Simulation summary

bare, unpassivated (100) TiN, O atom (in C4H10O3P; bonded to P, and to Ti of the surface; one of 2 alike) of reacted BuPO3H2 (split into C4H10O3P (on Ti) and H (on Ti)), surface coverage 0.56 nm⁻² | r2SCAN+rVV10 (remark: other products may be lower) | length of the O–P bond: 1.53 Å | O(adsorbate)-Ti(surface) bond distance: 2.01 Å | Δz above the uppermost heavy atom of the adsorbate-free surface: 2.0 Å
aluminum nitride (AlN), Zr_Al-Si_Al complex, charge 0, spin 1, about C1 symmetry, nucleus: Zr with 5 N at 2.12 to 2.67 Å, part of the defect and with the most spin | HSE06 (remark: hardly checked against measurements for such a metal; much of the isotropic part may be the PAW potential's error; the isotropic part is numerically unsure by about 3 MHz; the orbital term is left out, and may be large; the isotropic part lacks core polarization) | isotropic hyperfine parameter a for zirconium-91: 65.9 MHz
near-interface N vacancy complexed with 2 H atoms at Al2SiO5/GaN(0001), Al2SiO5/GaN interface 1, gallium-polar (0001) orientation of the GaN, 1.5 Å into the GaN | r²SCAN (remark: one site in one model; the defect moves or rebonds away from this site; includes a wider rearrangement of the stack; not checked against measurements) | passivation energy gain relative to 2 free H atoms (positive = bound), for charge +3 both with and without the added atoms: 3.36 eV | passivation energy gain relative to 2 free H atoms (positive = bound), for charge +2 both with and without the added atoms: 3.60 eV | binding energy relative to 2 atomic H (positive if bound), Fermi level at the center of the GaN bandgap: 3.36 eV
ordered Ga0.5Al0.5Sb (space group P-4m2), Ta_Al defect, chemically ordered alloy, elemental reservoirs (Δμi = 0 for all species) | r2SCAN+rVV10 with HSE06 band edges (remark: not checked against measurements) | energy of defect formation with the Fermi level at the gap centre: 2.86 eV | defect charge state q (EF at midgap): 0.00 e
diamond-cubic Ge (space group Fd-3m), Ga on Ge's site next to S on Ge's site, net spin 0 μB at charge +1 and 1 μB at charge 0 | HISS (remark: such values missed their lab check) | Franck–Condon relaxation energy in charge state +1 after a vertical transition from charge state 0: 0.05 eV | mean number of phonons emitted (Huang–Rhys factor) on relaxing in charge state +1 from the charge 0 geometry: 3.6 | effective harmonic phonon energy of the q = +1 potential energy curve in the +1/0 configuration coordinate diagram: 14 meV | Franck–Condon relaxation energy in charge state 0 after a vertical transition from charge state +1: 0.04 eV | mean number of phonons emitted (Huang–Rhys factor) on relaxing in charge state 0 from the charge +1 geometry: 3.2 | effective harmonic phonon energy of the q = 0 potential energy curve in the +1/0 configuration coordinate diagram: 13 meV
the reaction SiH2OC(CF3)(CHC(CF3)(O))* → SiHOC(CF3)(CHC(CF3)(O))* + H* on Rh(100) | harmonic transition-state theory on RPBE//rev-vdW-DF2 (remark: the saddle is mainly another motion than the bond's breaking; further bonds break past the saddle) | log10 of the rate constant of the forward reaction in s⁻¹ at 200 °C: 12.4 | log10 of the rate constant of the forward reaction in s⁻¹ at 300 °C: 12.4 | log10 of the rate constant of the forward reaction in s⁻¹ at 400 °C: 12.4 | lg(k_rev/s⁻¹) at 300 °C, site-normalised, unit coverages: 4.2
magnesium oxide (MgO), Cu_i defect, q = +2, S = 1/2, n_def = 1 × 10²⁰ cm⁻³, no scattering by free electrons or holes | HSE06 (partly with r2SCAN force constants) + T-matrix and Boltzmann transport (remark: the same calculation in r2SCAN missed its lab check on dopants that give free carriers; the defect's scattering is probably a little low; leaves out scattering by the defect's spin or reorientation; rough, as an atom is too loosely held to be harmonic) | average inverse relaxation time for phonon-defect scattering at 2 THz (force-constant change ΔK only): 480 ns⁻¹ | average inverse relaxation time for phonon-defect scattering at 3 THz (force-constant change ΔK only): 460 ns⁻¹ | average inverse relaxation time for phonon-defect scattering at 4 THz (force-constant change ΔK only): 300 ns⁻¹ | average inverse relaxation time for phonon-defect scattering at 6 THz (force-constant change ΔK only): 270 ns⁻¹ | average inverse relaxation time for phonon-defect scattering at 8 THz (force-constant change ΔK only): 230 ns⁻¹ | average inverse relaxation time for phonon-defect scattering at 12 THz (force-constant change ΔK only): 290 ns⁻¹
oxygen vacancy near the HfO2/Ge(001) interface, 1.2 Å into the amorphous HfO2 from interface 1, the upper (001) face of Ge against HfO2, at a site bonded to 1 Ge + 1 Hf | HSE06 (remark: one site in one model; one charge is only metastable; includes a wider rearrangement of the stack; the defect moves or rebonds away from this site; not converged with the cell's size; a lower structure may be missing; this method missed its lab check) | trap energy ET − EV for the +2/+1 transition, referenced to the Ge valence band: 2.94 eV | Ec − E(+2/+1), Ge: -2.28 eV | thermodynamic transition level ε(+2/+1) relative to the valence band maximum of amorphous HfO2: 4.84 eV | trap level (+2/+1) below EC of a-HfO2: 0.71 eV | trap energy ET − EV for the +2/0 transition, referenced to the Ge valence band: 1.64 eV | Ec − E(+2/0), Ge: -0.97 eV
gas-phase abstraction reaction (EtCp)Rh(CO)2 + OH → Rh(cyclo[C(CH2CH2)CHCHCHCH])(CO)2 + H2O | PBE0-D3(BJ)//ωB97X-D3(BJ) (remark: the same calculation in ωB97M-V missed its lab check on activation energies) | enthalpy of activation at 298 K (doublet pathway, from separated reactants): -21.4 kJ mol⁻¹
HfO2(-111) (monoclinic, hydroxylated, 2.3 terminal OH nm⁻² + 2.3 bridging OH nm⁻²), C atom (bonded to O and Co, and to O of the surface) of intact adsorbed Co(CO)3(NO), surface coverage 0.76 nm⁻² | r2SCAN on r2SCAN+rVV10 geometries (remark: a bond of the surface opens) | Bader charge on C in the ground state: 1.32 e
InGaZnO4 quenched into the amorphous state at 270 K ps⁻¹, Ga atom (bonded to 4 O; 3.47 Å from the defect) at an O vacancy with one H 3.5 Å away (charge -1; as H on metal; the missing O was bonded to 1 In and 3 Zn; the metals nearest to the vacant site are In at 1.6 Å, In at 1.8 Å, Zn at 2.0 Å, Zn at 3.6 Å and In at 3.9 Å) | HSE06 on r2SCAN geometries (remark: such values missed their lab check; a learned potential made the glass; metals trap two of the electrons, and in HSE06 such forms are almost never as stable as charge +1; includes a lasting rearrangement of the glass) | C_Q(⁷¹Ga): -11.3 MHz
Ru(CH3)Cp(CO)2 adsorbed on Ru(0001) precovered with 10.1 O per nm², 1.59 nm² cell | RPBE//rev-vdW-DF2 (remark: the same calculation in rev-vdW-DF2 missed its lab check on clean surfaces) | adsorption energy ΔE_ads (exothermic negative): 1.46 eV
interphase-boundary diffusion of B along the coincidence-matched Rh(111)/Ti(0001) interface, 16:13 lattice match, 13.9° rotation, strains of 1.6% and 1.6% in Ti | RPBE (remark: the same calculation in r2SCAN missed its lab check; an idealized interface) | activation energy for migration of interstitial B along [-101]: 1.51 eV | activation energy for migration of interstitial B along [1-21]: 1.51 eV
the aqueous cleavage of the Mo-O bond of MoO2(OH)-OMoO2OH (a cluster model of MoO3) by HF2⁻, 3 further explicit waters, etchant at 1 mol/L, a path on which the metal first binds the new group | ωB97M-V/SMD//B3LYP-D4 (remark: this method missed its lab check; includes the metal's uptake of water; the metal may hold too few waters; forms with a further bridge, which can be much lower, were left out) | electronic energy of the exit-channel complex relative to the separated-reactant asymptote: -130.1 kJ mol⁻¹
formation of SiH3(OH) and Hf(OH)2(OSiH3)2 from H2O and Hf(OH)(OSiH3)3 in aqueous solution, 1 molar in pure water, molecules treated as undissociated, explicit solvent omitted | PBE0-D3(BJ)/SMD//B3LYP-D4 (remark: checked against only a few measurements) | ΔG of reaction (25 °C): 15.2 kJ mol⁻¹
a Si dangling bond (backed by two Si and one O) near the interface of HfO2 on Si(001), 0.4 Å into the Si from interface 1, the upper (001) face of Si against HfO2, total charge 0, reaction: Si-H + H2O → Si-OH + H2 | r2SCAN+rVV10 (remark: one path at one site in one model; more than one step, with one saddle converged; not checked against measurements) | reverse reaction barrier: 2.05 eV
the gas-phase oxidative addition Rh(acac) + H2S → RhH(acac)(SH), acac: acetylacetonate | r2SCAN-D4//ωB97X-D3(BJ) (remark: the same calculation in ωB97M-V missed its lab check on activation energies; a ground state's spin is unsure) | singlet TS enthalpy at 298 K with respect to the isolated reactants (step 2 of 2): -162.7 kJ mol⁻¹
the reaction SiH4* → SiH3* + H* on Mo(321) precovered with 7.2 Cl per nm², 1.11 nm² cell | RPBE//rev-vdW-DF2 | Ea,rev (from separately adsorbed products): 1.53 eV | energy of the activated complex relative to the reactant in the gas phase: 0.23 eV
gas-phase dissociative electron attachment e⁻ + SiMe3(CH2tBu) → SiMe3 + CH2tBu⁻ | CCSD(T)//ωB97X-D3(BJ) (remark: not checked against measurements) | 0 K thermochemical threshold energy: 3.64 eV
amorphous InZnO_x (In/Zn = 1/2), O atom (neighbours Zn at 1.91 Å (which has 4 O), Zn at 1.93 Å (4 O), In at 2.15 Å (5 O); 3.14 Å from the defect) at an O vacancy (charge +2; the missing O was bonded to 1 In and 3 Zn; nearest metals Zn at 2.5 Å, In at 2.8 Å, Zn at 2.9 Å, Zn at 3.0 Å and Zn at 3.1 Å) | r²SCAN (remark: such values missed their lab check; a learned potential made the glass) | C_Q(¹⁷O): 5.31 MHz | EFG asymmetry parameter η: 0.54
amorphous GaZnO_x (Ga/Zn = 1/1), O atom (bonded to 2 Ga and 1 Zn; 3.82 Å from the defect) at interstitial H (charge +1; as a hydroxyl; nearest metals Zn at 2.3 Å, Zn at 2.4 Å, Zn at 2.4 Å, Zn at 2.6 Å and Ga at 3.6 Å) | LAK on r2SCAN geometries (remark: such values missed their lab check; a learned potential made the glass) | C_Q(¹⁷O): 4.75 MHz
Al(acac)(CH3) adsorbed on Al/Cu-terminated θ-CuAl2(101), acac: acetylacetonate | rev-vdW-DF2 | maximum Al-O bond length within the adsorbate: 1.87 Å | maximum C-O bond length within the adsorbate: 1.48 Å
amorphous GaZnO_x (Ga/Zn = 5/1), Ga atom (bonded to 4 O at 1.84 to 1.89 Å), defect-free quenched configuration #6 | r²SCAN (remark: such values missed their lab check; a learned potential made the glass) | C_Q(⁷¹Ga): 16.2 MHz | EFG asymmetry parameter η: 0.47
Ir(acac)3 adsorbed on Ir(211) precovered with 5.5 CO per nm², 1.82 nm² cell, acac: acetylacetonate | r2SCAN+rVV10//rev-vdW-DF2 (remark: the same calculation in rev-vdW-DF2 missed its lab check on clean surfaces) | adsorption energy ΔE_ads (exothermic negative): -2.79 eV | adsorption energy relative to that on the clean surface (positive = destabilized): 1.20 eV